Computed values

formula; case; method; remark; binding energy with respect to a gas-phase NH radical, positive when bound, with charge q = +1 before and after [eV]
near-interface O vacancy with incorporated NH in model 2 of the a-SiO₂/a-InGaZnO₄ stack; 1.7 angstroms inside the SiO₂ (amorphous) from interface 1; HISS; "one site in one model; a nearby site is lower; a lower state of another sort isn't counted; includes a wider rearrangement of the stack; not checked against measurements"; 5.40